When monoclinic Li3CuNp2Se6 (C2/m) is calculated with r²SCAN shifted to the HSE06 gap, the refractive index along the b axis at 589 nm is 1.56, the index of refraction at 589 nm along a principal axis tilted 6° from a is 1.66 and the principal refractive index at 589 nm (axis nearly normal to the ab plane) is 2.47. When monoclinic C6H12N2NiO6 (P2_1) is calculated with r²SCAN+U+rVV10 shifted to the HSE06 gap, the principal refractive index at 589 nm (axis inclined 44° to c) is 1.59, the refractive index along the b axis at 589 nm is 1.62 and the index of refraction at 589 nm along a principal axis tilted 43° from a is 1.69. When C10H24Ga2I6P2 (P-1) is calculated with r²SCAN+rVV10 shifted to the HSE06 gap, the index of refraction at 589 nm along a principal axis tilted 14° from a is 1.84, the refractive index for 589 nm light polarised at an angle of 35° to the b-axis is 1.93 and the principal refractive index at 589 nm (axis inclined 32° to c) is 1.95. When tetragonal SrCa2AsCl3 (P4/mmm) is calculated with r²SCAN+rVV10 shifted to the HSE06 gap, the refractive index at 589 nm (E ⊥ c) is 2.21 and the refractive index n in the crystallographic c direction at λ = 589 nm is 2.13. When NASICON-type KSn2(PO4)3 is calculated with r²SCAN shifted to the HSE06 gap, the refractive index at 589 nm (E ⊥ c) is 1.64 and the refractive index n in the crystallographic c direction at λ = 589 nm is 1.65. When monoclinic BaYCr2O8 (C2) is calculated with r²SCAN+U shifted to the HSE06 gap, the principal refractive index at 589 nm (axis inclined 10° to c) is 0.83, the refractive index along the b axis at 589 nm is 1.23 and the refractive index at 589 nm nearly parallel to a* is 1.57. When monoclinic BaAg2SiTe2S2 (C2) is calculated with r²SCAN+rVV10 shifted to the HSE06 gap, the refractive index along the b axis at 589 nm is 2.83, the index of refraction at 589 nm along a principal axis tilted 29° from a is 2.90 and the principal refractive index at 589 nm (axis inclined 12° to c) is 3.07. When monoclinic SrZnUO5 (C2/c) is calculated with r²SCAN shifted to the HSE06 gap + SOC, the principal refractive index at 589 nm (axis inclined 12° to c) is 1.95, the refractive index along the b axis at 589 nm is 1.99 and the index of refraction at 589 nm along a principal axis tilted 36° from a is 2.02. When tetragonal iron indium sulfide (I-42m) is calculated with r²SCAN+rVV10 shifted to the HSE06 gap, the refractive index at 589 nm (E ⊥ c) is 2.42 and the refractive index n in the crystallographic c direction at λ = 589 nm is 2.47. We ran r²SCAN shifted to the HSE06 gap on monoclinic Rb3K2UO6 (C2/m) and found that its refractive index along the b axis at 589 nm is 1.82, its refractive index n_a at 589 nm is 1.84 and its refractive index along c* at a wavelength of 589 nm is 2.35. When KPr(CO3)2 (C2/c) is calculated with r²SCAN shifted to the HSE06 gap, the principal refractive index at 589 nm (axis inclined 24° to c) is 1.56, the index of refraction at 589 nm along a principal axis tilted 46° from a is 1.69 and the refractive index along the b axis at 589 nm is 1.69. We ran r²SCAN shifted to the HSE06 gap on monoclinic SrCa(CO3)2 (C2/c) and found that its principal refractive index at 589 nm (axis inclined 29° to c) is 1.53, its refractive index along the b axis at 589 nm is 1.70 and its index of refraction at 589 nm along a principal axis tilted 49° from a is 1.70. When monoclinic SrSiS3 (P2_1/c) is calculated with r²SCAN+rVV10 shifted to the HSE06 gap, the refractive index n_a at 589 nm is 2.04, the refractive index along the b axis at 589 nm is 2.13 and the refractive index along c* at a wavelength of 589 nm is 2.15. We ran r²SCAN shifted to the HSE06 gap on β-lithium gallate and found that its refractive index n_a at 589 nm is 1.75, its refractive index along the b axis at 589 nm is 1.73 and its refractive index n in the crystallographic c direction at λ = 589 nm is 1.75. Experimentally, it has a refractive index of 1.7768 (single crystal, at 500 nm, middle principal value) and a refractive index of 1.7835 (single crystal, at 470 nm, middle principal value). We ran r²SCAN+U shifted to the HSE06 gap on monoclinic MgNiPuO6 (C2/c) and found that its principal refractive index at 589 nm (axis inclined 13° to c) is 2.37, its index of refraction at 589 nm along a principal axis tilted 15° from a is 2.71 and its refractive index along the b axis at 589 nm is 2.87. When monoclinic LiBa4Mo2N7 (P2/c) is calculated with r²SCAN shifted to the HSE06 gap, the principal refractive index at 589 nm (axis inclined 7° to c) is 2.55, the refractive index along the b axis at 589 nm is 2.62 and the refractive index at 589 nm nearly parallel to a* is 2.66. We ran r²SCAN shifted to the HSE06 gap on rhombohedral Ba2MgB6O12 (R-3) and found that its refractive index at 589 nm (E ⊥ c) is 1.71 and its refractive index n in the crystallographic c direction at λ = 589 nm is 1.62. When Li3SmAs2 (P-3m1) is calculated with r²SCAN shifted to the HSE06 gap, the refractive index at 589 nm (E ⊥ c) is 4.10 and the refractive index n in the crystallographic c direction at λ = 589 nm is 3.34. We ran r²SCAN+rVV10 shifted to the HSE06 gap on monoclinic Rb2CeBr8 (C2/m) and found that its principal refractive index at 589 nm (axis inclined 56° to c) is 1.83, its refractive index along the b axis at 589 nm is 1.83 and its index of refraction at 589 nm along a principal axis tilted 25° from a is 2.36. When orthorhombic CsSi3As3 (Pbam) is calculated with r²SCAN+rVV10 shifted to the HSE06 gap, the refractive index n_a at 589 nm is 3.19, the refractive index along the b axis at 589 nm is 3.01 and the refractive index n in the crystallographic c direction at λ = 589 nm is 3.43. We ran r²SCAN+rVV10 shifted to the HSE06 gap on monoclinic Ag2In2GeSe6 (Cc) and found that its refractive index along the b axis at 589 nm is 2.94, its principal refractive index at 589 nm (axis inclined 19° to c) is 2.98 and its index of refraction at 589 nm along a principal axis tilted 39° from a is 3.07. We ran r²SCAN+rVV10 shifted to the HSE06 gap on orthorhombic La2AgInSe5 (Pnma) and found that its refractive index n_a at 589 nm is 3.51, its refractive index along the b axis at 589 nm is 3.36 and its refractive index n in the crystallographic c direction at λ = 589 nm is 3.33. When monoclinic Si6O7Cl10 (P2_1/m) is calculated with r²SCAN+rVV10 shifted to the HSE06 gap, the principal refractive index at 589 nm (axis inclined 15° to c) is 1.59, the refractive index along the b axis at 589 nm is 1.60 and the index of refraction at 589 nm along a principal axis tilted 24° from a is 1.67. When PbMg(BO3)2 (R-3) is calculated with r²SCAN shifted to the HSE06 gap, the refractive index at 589 nm (E ⊥ c) is 2.02 and the refractive index n in the crystallographic c direction at λ = 589 nm is 1.86. We ran r²SCAN+rVV10 shifted to the HSE06 gap on triclinic C15H10BBrF2N2 (P-1) and found that its principal refractive index at 589 nm (axis inclined 50° to c) is 1.64, its principal refractive index at 589 nm (axis inclined 41° to c) is 2.33 and its refractive index for 589 nm light polarised at an angle of 39° to the b-axis is 3.24. We ran r²SCAN shifted to the HSE06 gap on trigonal KLaMo2O8 (P-3m1) and found that its refractive index at 589 nm (E ⊥ c) is 1.81 and its refractive index n in the crystallographic c direction at λ = 589 nm is 1.86. When monoclinic Na5AuO4 (C2/m) is calculated with r²SCAN shifted to the HSE06 gap, the index of refraction at 589 nm along a principal axis tilted 34° from a is 1.69, the refractive index along the b axis at 589 nm is 1.96 and the principal refractive index at 589 nm (axis inclined 53° to c) is 1.99. We ran r²SCAN+rVV10 shifted to the HSE06 gap on monoclinic MnSbSe2I (C2/m) and found that its principal refractive index at 589 nm (axis inclined 27° to c) is 3.23, its refractive index for 589 nm light polarised at an angle of 8° to the b-axis is 3.88 and its index of refraction at 589 nm along a principal axis tilted 30° from a is 3.98. When orthorhombic SiH2Se (Pnna) is calculated with r²SCAN+rVV10 shifted to the HSE06 gap, the refractive index n_a at 589 nm is 2.09, the refractive index along the b axis at 589 nm is 2.03 and the refractive index n in the crystallographic c direction at λ = 589 nm is 1.99. We ran r²SCAN+U shifted to the HSE06 gap on triclinic Sr16Mn8O29 (P1) and found that its principal refractive index at 589 nm (axis inclined 45° to c) is 2.18, its index of refraction at 589 nm along a principal axis tilted 20° from a is 2.18 and its n (λ = 589 nm, E along another direction 45° from c) is 2.23. We ran r²SCAN+rVV10 shifted to the HSE06 gap on orthorhombic Cs2MnPo2 (Ibam) and found that its refractive index n_a at 589 nm is 2.41, its refractive index along the b axis at 589 nm is 2.44 and its refractive index n in the crystallographic c direction at λ = 589 nm is 2.62. When monoclinic RbKIn2I4 (P2/m) is calculated with r²SCAN+rVV10 shifted to the HSE06 gap, the index of refraction for 589 nm light polarized perpendicular to the bc-plane is 2.18, the refractive index along the b axis at 589 nm is 2.19 and the refractive index n in the crystallographic c direction at λ = 589 nm is 2.19.